Simulation summary

Crystal, Symmetry, Case, Method, Remark, Density of states within about 0.2 eV of the Fermi level [states/eV per atom]
Ni1 Ti3, Cmcm, -, HSE06, -, 0.507
Cd2 Eu1 Sb2, P-3m1, "(0001)-oriented surface, 14.9 Å film", PBEsol, doubtful, 0.665
Ga1 Zr2, P63/mmc, "(10-10)-oriented surface, 8.3 Å film", r²SCAN, doubtful, 1.287
Nb2RuAl3, P63/mmc, "(10-10) surface, 8.9 Å film", HSE06, -, 0.461